First-principles data

With r2SCAN+rVV10//rev-vdW-DF2, we obtain for the reaction ScCp2Cl* → ScCpCl* + (Cp)* on Al/Sc-terminated Al3Sc(111) precovered with 10.3 H per nm² (surface cell area 2.03 nm²) (remark: the same calculation in rev-vdW-DF2 missed its lab check on clean surfaces' barriers; any barrier to entering the layer is left out; DFT didn't follow the whole path) an energy of the activated complex relative to the reactant in the gas phase of -0.01 eV.
Calculations on InMe3 adsorbed on β-Si3N4(0001) with 6.0 Si-H and 6.0 NH per nm² (molecular adsorption, coverage 0.67 nm⁻²) with HSE06-D3//r2SCAN+rVV10 (remark: not checked against measurements) yield an adsorbate binding energy Eb (more negative = stronger binding) of -0.93 eV.